Calculated properties

* α-cristobalite SiO2(101) with 2.4 OSiMe3 and 2.4 OH per nm², surface Si atom (bonded to O and 2 C, and to O of the adsorbate; 1.3 Å below the adsorbate-free surface's top heavy atom) beside reacted N2O (turned into CH3N2O (with CH3 from the slab, on Si)), coverage 0.61 per nm²: HSE06 ΔSCF on r2SCAN+rVV10 geometries (remark: its lab check passed, but had no case like this; one of several forms of this termination; other products may be lower) Si 2p3/2 XPS binding energy referred to the vacuum level of the surface before adsorption and calibrated to a single measured peak 106.49 eV, Si 2p3/2 chemical shift referenced to the substrate's own Si 2p3/2 line -1.37 eV
* hydrogen-passivated Si(100)-2×1 surface with a single H on every dimer atom, C atom (in C9H24HfN3; bonded to 2 H, N and C; one of 3 alike) of the adsorbed product of the step Si-H* + Hf(NEtMe)4 → Si-Hf(NEtMe)3* + HNEtMe, coverage 0.85 per nm²: HSE06 ΔSCF on r2SCAN+rVV10 geometries (remark: not checked against measurements; the product may have lower forms) EB(C 1s) − EB(C 1s of C bonded to 2 H, N and C in gas-phase Hf(NEtMe)4) -0.05 eV
* reaction Ru(EtCp)(dmpd)* → Ru(CH3C(CH)CHC(CH2)CH3)(EtCp)* + H* on Ru(0001) precovered with 1.3 (EtCp) per nm², 1.59 nm² cell, dmpd: 2,4-dimethylpentadienyl: harmonic transition-state theory on r2SCAN+rVV10//rev-vdW-DF2 (remark: the same calculation in rev-vdW-DF2 missed its lab check on clean surfaces' barriers; the barrier may be too high, as the path starts above the reactants' lowest state; may be too fast, as any rise to the separated fragments isn't counted) log10 k_fwd (s⁻¹) at 200 °C 7.5, log10 k_fwd (s⁻¹) at 300 °C 8.3, log10 k_fwd (s⁻¹) at 400 °C 8.9
* clean Cu(111), ordered monolayer of the alcohol C4H10O (R-OH → RO* + ½ H2, R = butyl), 5.21 molecules per nm², 2 per cell: r2SCAN+rVV10 on rev-vdW-DF2 geometries (remark: not checked against measurements) per-molecule reaction energy ΔEr (from the uncoated surface and gaseous reactant, ΔEr < 0 favorable) -0.61 eV, bare-substrate work function 4.95 eV
* the gas-phase dissociative ionization e⁻ + GaClI2 → GaClI⁺ + I + 2 e⁻: CCSD(T)//ωB97X-D3(BJ) (remark: not checked against measurements) thermochemical threshold at 0 K 10.51 eV
* the reaction NH3* → NH2* + H* on Si-terminated HfSi(210) (axes b < c < a): r2SCAN+rVV10//rev-vdW-DF2 (remark: the same calculation in rev-vdW-DF2 missed its lab check) Ea from the adsorbed reactant 1.28 eV, transition-state energy relative to the gas-phase reactant -0.15 eV
* amorphous InGaZnO4 of low density (4.75 g/cm³), O atom (bonded to 1 In, 1 Ga and 1 Zn; 3.42 Å from the defect) at interstitial H (charge -1; as H on metal; nearest metals Zn at 1.7 Å, In at 1.9 Å, In at 3.4 Å, Zn at 3.5 Å and Ga at 3.5 Å): HSE06 on r2SCAN geometries (remark: such values missed their lab check; a learned potential made the glass; usually not the lowest form at this charge; includes a lasting rearrangement of the glass) ¹⁷O quadrupole coupling constant (C_Q) 4.85 MHz
* NiSi(010) surface step SiHF3(ad) → SiF3(ad) + H(ad) (Ni/Si-terminated, cell edges b < a < c): harmonic transition-state theory on rev-vdW-DF2 (remark: this method missed its lab check on barriers) log10 k_fwd (s⁻¹) at 200 °C 13.0, log10 k_fwd (s⁻¹) at 300 °C 13.1, log10 k_fwd (s⁻¹) at 400 °C 13.1, log₁₀(k_−1/s⁻¹), reverse step, per site with θ = 1 for each reacting adsorbate, T = 300 °C 7.2, log10 of the reactive sticking probability at 300 °C -0.1
* bare amorphous HfO2, etch step CF4(g) → CF3 (on 1 O) + F (on 1 Hf) (CF4 breaking its C-F bond), 1.19 nm² cell: r2SCAN+rVV10 (remark: one patch of a glass that a learned potential made) difference in zero-point energy between the transition state and the adsorbed state (TS minus adsorbed) -0.03 eV, difference in zero-point vibrational energy between the transition state and the separated reactants -0.01 eV, ΔZPE_ads (before reaction) 0.02 eV, ZPE correction to the reaction energy (separated reactants → product) 0.03 eV
* unimolecular gas-phase decomposition of W(CO)(PH3) to W(PH3) + CO: B2GP-PLYP-D3(BJ)//ωB97X-D3(BJ) (remark: not checked against measurements; a ground state's spin is unsure) BDE at 0 K 2.03 eV
* one N atom replacing one O atom in amorphous In-Ga-Zn oxide (In:Ga:Zn atomic ratio 1:2:1), at an O site originally bonded to Ga at 1.84 Å, Ga at 1.93 Å, In at 2.10 Å, Zn at 2.30 Å: HSE06 (remark: a learned potential made the glass; not checked against measurements, and a related check on crystals missed; one site in one model) energy of the oxygen vacancy filling reaction with half a molecule of N2 (defect charge 0 unfilled and -1 filled, Fermi level at the conduction band minimum, negative if favoured) -0.13 eV, energy of the oxygen vacancy filling reaction with half a molecule of N2 (defect charge +2 unfilled and -1 filled, Fermi level at the conduction band minimum, negative if favoured) -0.86 eV
* C (Fd-3m), Al on C's site, charge 0, spin 1/2, about C3v symmetry, nucleus: C with 3 C at 1.49 to 1.50 Å and 1 Al at 1.84 Å, with the most spin: PBEsol on HSE06 geometries ¹³C Fermi contact term a 19.8 MHz, anisotropic ¹³C HFC A_aniso (A∥ = A_iso + 2A_aniso) 29.5 MHz, N↑ − N↓ in the atom's Voronoi cell 0.238 electrons
* the product complex of the gas-phase abstraction InCl3 + SiH3 → InCl2 + SiH3Cl, doublet: r2SCAN-D4//ωB97X-D3(BJ) (remark: not checked against measurements) relative enthalpy ΔH at 298 K (isolated reactants taken as zero) -121.9 kJ/mol
* wurtzite GaN with 8.33% La on the cation sublattice, (0001) film at 0% biaxial strain, one quasi-random Ga44La4N48 cell, uniform polarization reversal through the layered hexagonal structure: r2SCAN+rVV10 (remark: not checked against measurements) activation barrier for ferroelectric switching 507.8 meV per formula unit, energy difference between the reversed and initial states at fixed dopant positions 1.2 meV per formula unit, switched charge density along c divided by two (Ps) 126.5 μC/cm²
* single gas-phase pair of neutral V and Sr atoms, lowest electronic state found, head-on collision, by centre-of-mass energy: scalar-relativistic Hartree-Fock (remark: not checked against measurements) turning-point distance for a collision energy of 3 eV 2.233 Å, turning-point distance for a collision energy of 10 eV 1.713 Å, turning-point distance for a collision energy of 30 eV 1.381 Å, turning-point distance for a collision energy of 100 eV 1.066 Å, turning-point distance for a collision energy of 300 eV 0.815 Å, turning-point distance for a collision energy of 1000 eV 0.572 Å
* Gd-doped polar orthorhombic Hf0.5Zr0.5O2 (Pca2₁) with Gd on 6.25% of cation sites and charge-compensating vacancies on 1.56% of O sites, (001) film at -3% biaxial strain, one quasi-random Hf15Zr15Gd2O63 cell, uniform polarization reversal with the polar and spacer layers swapping roles: PBEsol (remark: the same calculation in r2SCAN+rVV10 missed its lab check; real films switch at far lower fields) intrinsic coercive field from the maximum slope of the switching path, forward 10.5 MV/cm, homogeneous-switching coercive field from the path's steepest slope, backward 6.9 MV/cm
* Ruddlesden-Popper Sr2TiO4, (001) film clamped to the lattice of SrVO3, space group I4/mmm: HSE06 on r2SCAN+rVV10 geometries (remark: not checked against measurements) theoretical Eg 3.65 eV
* amorphous Si3N4 with 4.3 NH2 and 4.3 NH per 100 Å² of surface, reaction N-H* + Ru(tmm)(CO)3 → N-Ru(CO)3(tmm·H)* (Ru(tmm)(CO)3 = tricarbonyl(trimethylenemethane)ruthenium) at a full inhibitor layer of CF3COOH (bound by CF3COOH + NH2* → C2O2F3* + NH3; 3.4 per nm²), less one molecule per cell,, 1.16 nm² cell: HSE06-D3(BJ)//r2SCAN+rVV10 (remark: not checked against measurements; its edge-sharing tetrahedra may be unusually reactive; one patch of a glass that a learned potential made; the slab has a lower form) reaction energy to the adsorbed products, relative to the separated reactants 0.15 eV
* Re at the bcc Mo Σ19 (116)[1-10] symmetric tilt boundary, one solute atom per 0.61 nm²: PBEsol (remark: the same calculation in r2SCAN missed its lab check) minimum segregation energy over all sites, relative to a substitutional site in bulk Mo (negative if bound) -0.48 eV
* gas-phase dissociation GaMe(iBu)⁻ → GaMe + iBu⁻: ωB97M-V//ωB97X-D3(BJ) (remark: not checked against measurements) fragmentation energy at 0 K 2.24 eV
* 4-atom Pd cluster on the W(110) surface, lowest form found, unreacted with the surface: r2SCAN+rVV10 (remark: this method missed its lab check) energy released per atom when isolated adatoms aggregate into the cluster (positive if exothermic) 0.11 eV, energy cost of splitting off one atom as an isolated adatom 0.16 eV, average binding energy per atom of the supported cluster, free-atom reference (positive = bound) 5.14 eV, reaction energy for dissociation into adsorbed fragments of 2 and 2 atoms 0.24 eV
* gas-phase reaction Ta(OEt)5 + H2S → Ta(OEt)4(SH) + EtOH: transition-state theory on ωB97M(2)//PBE0-D3(BJ) (remark: not checked against measurements; the saddle lies below the separated products; the barrier from the reactants' complex may be much higher) log10 of the rate per molecule in s⁻¹ at a co-reactant partial pressure of 100 Pa and 200 °C 0.0, log10 of the rate per molecule in s⁻¹ at a co-reactant partial pressure of 100 Pa and 300 °C 0.3, log10 of the rate per molecule in s⁻¹ at a co-reactant partial pressure of 100 Pa and 400 °C 0.5
* single gas-phase pair of neutral Ne and Ag atoms, lowest electronic state found, classical scattering by the repulsive part of the potential, by centre-of-mass energy: scalar-relativistic LDA (remark: not checked against measurements) momentum transfer cross-section σmt at a collision energy of 100 eV 3.27 Å², momentum transfer cross-section σmt at a collision energy of 300 eV 1.92 Å², momentum transfer cross-section σmt at a collision energy of 1000 eV 0.956 Å², momentum transfer cross-section σmt at a collision energy of 3000 eV 0.449 Å²
* MgO (Fm-3m), C on Mg's site, charge -2, 2 unpaired electrons, C relaxed off the site, like an interstitial beside a vacancy: PBEsol (partly with r2SCAN force constants) + T-matrix (remark: not checked against measurements; the defect's scattering is probably a little low; a weak resonance can come from the cell's size; leaves out scattering by the defect's spin or reorientation) phonon frequency at the scattering resonance 2.5 THz
* Mo3Si (Pm-3n), Mo interstitial (Mo_i), having pushed one Si off its site: r2SCAN + defect scattering theory (remark: not checked against measurements; less reliable, as a host atom has left its site) dρ_0/dc (c → 0) 48.8 μΩ cm per at.%
* NO adsorbed on bare C54-TiSi2(001), coverage 0.64 per nm², reacted: split into N (on Si and Ti) and O (on Si and Ti), 1 N-O bond opened: optB88-vdW (remark: not checked against measurements; the thin slab distorts; the surface is metastable, as it has a lower form; other products may be lower) reactive adsorption energy relative to the gas-phase molecule (negative = exothermic) -6.69 eV
* rutile-phase TiO2 containing 1 Zn and 1 W in place of Ti atoms per 8 formula units, lowest arrangement found, stress-free, space group Cm: HSE06 on r2SCAN+rVV10 geometries (remark: not checked against measurements; functionals give different space groups) theoretical Eg 3.49 eV
* non-crystalline Ta2O5, reaction Ta-O + NH3 → Ta-NH2 + H-O of one molecule with one Ta-O bond, at one 2.13 Å bond picked as typical, with the attacked Ta bonded to 6 O, and the leaving O to 3 Ta at angles of 98° and 147° to the bond, in the product: r2SCAN+rVV10 (remark: a learned potential made the glass; other bonds change too; the attacked bond doesn't fully break) net charge on the attacked Ta by Bader partitioning 2.90 e, Bader effective charge of the departing O atom -1.34 e, Bader charge q of the N from the incoming molecule -1.36 e, AIM charge on the hydrogen atom being transferred 0.65 e
* (107)[010] symmetric tilt grain boundary in WSi2 with the C11b structure: PBEsol (remark: not checked against measurements) GB energy 2.290 J m⁻²
* single gas-phase pair of neutral Sc and Ag atoms, lowest electronic state found, relative to the separate atoms: scalar-relativistic CCSD(T) (remark: not checked against measurements) E_int at R = 0.7 Å 556.1 eV, E_int at R = 0.8 Å 325.1 eV, E_int at R = 0.9 Å 198.6 eV, E_int at R = 1 Å 125.7 eV, E_int at R = 1.1 Å 81.22 eV, E_int at R = 1.2 Å 53.04 eV
* short-circuited SrRuO3/PbTiO3/SrRuO3 (001) capacitor with a tetragonal P4mm film and SrO-terminated electrodes, 13 cation planes thick, ending in TiO2, cubic perovskite SrRuO3 strained to fit the film, abrupt single-domain model, polarity named as it started, planes counted from the interface that the polarization points away from: r2SCAN+rVV10 (remark: not checked against measurements; the film lost most of its polarization as it relaxed) mean QTAIM charge of the cations in cation plane 1 2.32 e, mean QTAIM charge of the cations in cation plane 2 1.44 e, mean QTAIM charge of the cations in cation plane 3 2.33 e, mean QTAIM charge of the cations in cation plane 4 1.44 e, mean QTAIM charge of the cations in cation plane 5 2.33 e, mean QTAIM charge of the cations in cation plane 6 1.44 e
* aqueous equilibrium [ZrF2(OH)2(H2O)2] + HF + H2O ⇌ [ZrF3(OH)(H2O)4]: r2SCAN-D4/SMD//B3LYP-D4 with no outer waters (remark: not checked against measurements, and ωB97M-V/SMD's mean absolute error on binding constants is 8.1 log units) log K value for the reaction at 25 °C 5.8